Computed values

CaSrSi2 (Pmc21) by r²SCAN → elastic shear modulus 37.2 GPa, E-modulus 89.9 GPa, Poisson's ratio 0.21, density ρ 2.97 g cm⁻³, bulk modulus 50.6 GPa, universal anisotropy index A^U 0.17